The ligand transfer F* + HBr → Br* + HF, which hands Br to a top Si atom (originally bonded to 3 N and 1 F) on β-Si3N4(0001) at a coverage of 6.0 F nm⁻² plus 6.0 NH nm⁻² (1.50 nm² cell) was studied in HSE06-D3(BJ)//r²SCAN+rVV10 (remark: not checked against measurements), where its adsorption energy before reaction (negative if bound) equals -0.29 eV, its energy of the separated products relative to the separated reactants equals 0.50 eV, its energy of reaction from the isolated reactants to the adsorbed products, without desorption equals 0.30 eV and its energy of the desorbed gaseous product relative to its adsorbed state equals 0.20 eV. Within HSE06-D3(BJ)//r²SCAN+rVV10, the reaction O-AlMe2* + H2O2 → O-AlMe(OOH)* + CH4 (co-reactant's ligand exchange; following O-H* + AlMe3 → O-AlMe2* + CH4; the grafted Al is bonded to one O and one OH of the surface) on α-cristobalite SiO2(101) with 4.9 single silanols per nm² (1.63 nm² cell) (remark: not checked against measurements) is found to have a reactant adsorption energy (negative if bound) of -0.79 eV, an E_rxn (non-interacting reactants to non-interacting products) of -1.20 eV, a reaction energy from separated reactants to separated products at the most favorable site found of -1.68 eV and an E(adsorbed products before desorption) − E(separated reactants) of -1.07 eV. Within rev-vdW-DF2//r²SCAN+rVV10, the reaction NH3 → NH2* + H* (dissociative adsorption) on monolayer h-BN (1.35 nm² cell) (remark: not checked against measurements) is found to have a reactant adsorption energy (negative if bound) of -0.12 eV and a reaction energy relative to the separated reactants of 1.48 eV. The etch step ClF3(g) → ClF2 (on 1 S and 1 Zn) + F (on 1 Zn) (ClF3 breaking its Cl-F bond) on clean ZnS(110) in the B3 (zinc-blende) structure (1.22 nm² cell) was studied in rev-vdW-DF2//r²SCAN+rVV10 (remark: not checked against measurements), where its adsorption energy before reaction (negative if bound) equals -1.18 eV and its reaction energy from the separated reactants to the product equals -1.43 eV. Within r²SCAN+rVV10, the etch step (*Ge)SiHCl2 + HCl(g) → *GeH + SiHCl3(g) (HCl breaking the last Si-Ge back bond) on (111) surface of germanium with every outermost atom terminated by a single hydrogen atom (1.25 nm² cell) (remark: not checked against measurements) is found to have a reactant adsorption energy (negative if bound) of -0.20 eV, an E_rxn (non-interacting products minus non-interacting reactants) of -0.47 eV, a ΔE_rxn from isolated reactants to adsorbed products (before desorption) of -0.72 eV and an energy required to desorb the volatile reaction product of 0.25 eV. The reaction PH2C(CH3)3(g) → PHC(CH3)3* + H* (dissociative adsorption; PHC(CH3)3 goes to the Ga atom and H to the As atom) at two bonded surface atoms (bare Ga and bare As) on GaAs(110) clean surface (1.35 nm² cell) was studied in HSE06-D3(BJ)//r²SCAN+rVV10 (remark: not checked against measurements), where its adsorption energy before reaction (negative if bound) equals -1.42 eV and its reaction energy relative to the separated reactants equals -0.83 eV. Within RPBE//r²SCAN+rVV10, the ligand transfer F* + SiF2Cl2 → Cl* + SiF3Cl, which hands Cl to a top La atom (originally bonded to 9 F) on LaF3(0001) (1.33 nm² cell) (remark: not checked against measurements) is found to have an adsorption energy before reaction (negative if bound) of 0.42 eV. The reaction SiH2Cl2(g) + H* → SiH2Cl* + HCl(g) (exchange with a surface group; the molecule's Cl atom bonds to the surface group's H atom, and the rest of the molecule stays on the surface) at a surface N atom on H/GaN(000-1) (H on three top atoms in four, 1.05 nm² cell) was studied in ωB97M-V//r²SCAN+rVV10 (remark: not checked against measurements), where its adsorption energy before reaction (negative if bound) equals -1.75 eV and its reaction energy with both reactants and products at infinite separation equals 0.20 eV. Within rev-vdW-DF2//r²SCAN+rVV10, the reaction H(g) + CH3* → CH2* + H2(g) (abstraction by a radical) at a surface Si atom on otherwise H-covered 3C-SiC(001)-2×1 (a neighbouring Si bears H, 1.52 nm² cell) (remark: not checked against measurements; the surface has already gained unpaired spins) is found to have an adsorption energy before reaction (negative if bound) of -0.74 eV. Within r²SCAN+rVV10, the reaction O-H* + MgCp2 → O-Mg(C5H5)* + CpH (first ligand exchange) on hydroxylated α-Al2O3(0001), with 5.1 terminal OH and 5.1 bridging OH per nm² (1.37 nm² cell) (remark: not checked against measurements; a ligand has slipped in that state; includes a rearrangement of the surface; other bonds change too) is found to have a reactant adsorption energy (negative if bound) of -1.52 eV. The reaction AsH2C(CH3)3(g) → AsHC(CH3)3* + H* (dissociative adsorption; AsHC(CH3)3 goes to the In atom and H to the P atom) at two top atoms that face each other across a trough (bare In and bare P) on bare (110) face of InP (1.47 nm² cell) was studied in r²SCAN+rVV10 (remark: not checked against measurements), where its reactant adsorption energy (negative if bound) equals -1.01 eV and its reaction energy relative to the separated reactants equals -0.84 eV. Within ωB97M-V//r²SCAN+rVV10 with a CCSD(T) cluster correction, the reaction P(SiH3)3(g) + Cl* → P(SiH3)2* + SiH3Cl(g) (exchange with a surface group; the two bonds swap partners) at a surface Sn atom next to Ge on Cl-covered Ge(001)-2×1 (2.56 nm² cell) (remark: not checked against measurements) is found to have an adsorption energy before reaction (negative if bound) of -0.67 eV, a reaction energy with both reactants and products at infinite separation of -0.69 eV, an energy of reaction from isolated reactants to adsorbed products, before any product desorbs of -0.92 eV and an energy needed to release the adsorbed product into the gas phase of 0.23 eV. The ligand transfer F* + AlH(CH3)2 → H* + AlF(CH3)2, which hands H to a top In atom (originally bonded to 6 F) on (01-12)-oriented InF3 surface (1.17 nm² cell) was studied in RPBE//r²SCAN+rVV10 (remark: not checked against measurements), where its adsorption energy before reaction (negative if bound) equals -1.72 eV, its energy of the separated products relative to the separated reactants equals -0.95 eV, its energy of reaction from the isolated reactants to the adsorbed products, without desorption equals -1.63 eV and its energy of the desorbed gaseous product relative to its adsorbed state equals 0.68 eV. Within ωB97M-V//r²SCAN+rVV10, the ligand transfer F* + Ga(CH3)3 → CH3* + GaF(CH3)2, which hands CH3 to a top Zr atom (originally bonded to 6 F) on β-ZrF4 (100) surface (1.54 nm² cell) (remark: not checked against measurements) is found to have an adsorption energy before reaction (negative if bound) of -0.87 eV, an energy of the separated products relative to the separated reactants of 1.03 eV, an energy of reaction from the isolated reactants to the adsorbed products, without desorption of -0.98 eV and an energy of the desorbed gaseous product relative to its adsorbed state of 2.01 eV. The ligand transfer Cl* + BBr3 → Br* + BClBr2, which hands Br to a top Cu atom (originally bonded to 3 Cl) on (110)-oriented CuCl surface (1.60 nm² cell) was studied in ωB97M-V//r²SCAN+rVV10 (remark: not checked against measurements; the whole slab distorted, so it may not be the real surface), where its adsorption energy before reaction (negative if bound) equals -0.61 eV, its energy of reaction from the isolated reactants to the adsorbed products, without desorption equals 0.12 eV and its overall reaction energy for the lowest-energy surface structure found, separated reactants to separated products equals -0.36 eV. The reaction OH* + MeOH → OMe* + H2O (surface group's replacement) on hydroxylated rutile SnO2(110) with 4.7 terminal OH and 4.7 bridging OH per nm² (1.29 nm² cell) was studied in RPBE//r²SCAN+rVV10 (remark: not checked against measurements; sensitive to the slab's thickness), where its adsorption energy before reaction (negative if bound) equals -0.19 eV and its reaction energy with both reactants and products at infinite separation equals 0.22 eV. Within HSE06-D3(BJ)//r²SCAN+rVV10, the etch step (*C)3CF + HF(g) → (*C)2CF2 + *CH (HF breaking the C-C back bond) on F-passivated diamond(111), one F on each top C atom (0.88 nm² cell) (remark: not checked against measurements) is found to have a reactant adsorption energy (negative if bound) of -0.07 eV and a reaction energy from separated reactants to product of 8.19 eV. The reaction W(CO)6 → W(CO)5* + CO (neutral ligand's displacement) on hydroxylated HfO2 (monoclinic) (-111), 2.3 terminal + 2.3 bridging OH/nm^2 (1.31 nm² cell) was studied in rev-vdW-DF2//r²SCAN+rVV10 (remark: not checked against measurements; a more strongly bound state lies off this path), where its adsorption energy before reaction (negative if bound) equals -0.65 eV. Within RPBE//r²SCAN+rVV10, the etch step SF6(g) → 3 F (each on 1 Ir) + SF3 (on 1 O) (SF6 breaking its S-F bond) on bare IrO2(110) (1.20 nm² cell) (remark: not checked against measurements) is found to have an adsorption energy before reaction (negative if bound) of 0.39 eV. Within ωB97M-V//r²SCAN+rVV10 with a CCSD(T) cluster correction, the reaction Si-H* + AlCl3 → Si-AlCl2* + HCl (ligand exchange on a hydrogen-ended surface) on Si0.5Ge0.5(100)-(2×1), with one H on each dimer atom (1.22 nm² cell) (remark: not checked against measurements; one random arrangement of the alloy) is found to have an adsorption energy before reaction (negative if bound) of -0.81 eV, a reaction energy with both reactants and products at infinite separation of 0.92 eV, an energy of reaction from isolated reactants to adsorbed products, before any product desorbs of 0.58 eV and an energy needed to release the adsorbed product into the gas phase of 0.34 eV. Within RPBE//r²SCAN+rVV10, the reaction SiH(NMe2)3 → SiH(NMe2)2* + NMe2* (dissociative adsorption) on bare surface of amorphous InGaZnO4 (1.16 nm² cell) (remark: not checked against measurements; includes a rearrangement of the surface; one patch of a glass that a learned potential made) is found to have a reactant adsorption energy (negative if bound) of -0.45 eV. The etch step (*Si)(*SiH)2Si(OCH3) + HCl(g) → (*Si)(*SiH)SiCl(OCH3) + *SiH2 (HCl breaking the Si-Si chain bond) on (110) surface of silicon with every outermost atom terminated by a single hydrogen atom (1.25 nm² cell) was studied in RPBE//r²SCAN+rVV10 (remark: not checked against measurements), where its reactant adsorption energy (negative if bound) equals 0.12 eV and its reaction energy from separated reactants to product equals 1.06 eV. Within rev-vdW-DF2//r²SCAN+rVV10, the etch step *Ga + *PH2 + HCl(g) → *Ga-Cl + PH3(g) (HCl turning PH2 into PH3; once the site has reacted with 2 HCl) on GaP(110) at zero adsorbate coverage (1.25 nm² cell) (remark: not checked against measurements) is found to have an adsorption energy before reaction (negative if bound) of -0.39 eV, an energy of the separated products relative to the separated reactants of 0.49 eV, a reaction energy from the separated reactants to the separated products, at the best site found of -0.75 eV and an energy of reaction from the isolated reactants to the adsorbed products, without desorption of -0.34 eV. Within r²SCAN+rVV10, the etch step HBr(g) → Br (on 1 W) + H (on 1 O) (HBr splitting its H-Br bond, starting over W and O) on pristine monoclinic WO3(001) (1.08 nm² cell) (remark: not checked against measurements) is found to have an adsorption energy before reaction (negative if bound) of -0.63 eV and a reaction energy from the separated reactants to the product of -0.74 eV.